Computed values

Ti2Mo2C3 (R-3m)
functional: r2SCAN+D3(BJ)-ATM
density of states within about 0.4 eV of the Fermi level: 0.314 states/eV per atom

MgSc3Fe2 (P4/mmm)
functional: PBEsol+DMFT
largest lasting moment of a d shell in the paramagnet: 0.403 μB
largest instantaneous moment of a d shell: 1.721 μB
mass enhancement of the quasiparticles: 1.343

KSeO4F (P-1)
functional: PBEsol
remark: doubtful
hole mass (harmonic mean over directions): 7.180 m_e

BaCa2Mg (P4mm), (110) surface, 11.6 Å film
functional: optPBE-vdW
remark: doubtful: it includes the strain energy of another functional's geometry
surface energy: 0.5 J/m2

Sc2Zr2O7 (0 1 0) surface (C2/m), thickness t = 4.4 Å
functional: HSE06
surface energy: 1.2 J/m2

Cd5ZnSe6 (P3m1)
functional: HSE06
calculated widest gap near the Fermi level: 1.599 eV
calculated gap between filled and empty levels: 1.599 eV

VPt9Pd2 (P4/mmm), iron-on-vanadium substitution, 1 out of 4
functional: OFR2
remark: doubtful: it includes the strain energy of another functional's geometry
substitution energy: 1.1 eV

Li8Be4Sn3Ge (P-43m)
functional: HSEsol
mean electron effective mass: 0.31 m_e

Nb3W2Mo4 (10-10) surface (P-3m1), thickness t = 15.5 Å
functional: HISS
density of states within about 0.2 eV of the Fermi level: 0.484 states/eV per atom

YPd4Zn8 (C2/m), aluminum-on-zinc substitution (12-fold site), 1 out of 16
functional: SOGGA
density of states within about 0.4 eV of the Fermi level: 0.431 states/eV per atom

CaCoNiGe2 (I-4m2), Ir substituting for Co, 1 in 5
functional: PET-OMat-S (machine-learned potential)
substitution energy: -0.5 eV

Mg2Cd3S3Se2 (11-20) surface (R3m), thickness t = 8.3 Å
functional: PBEsol+D3
ionization energy: 5.8 eV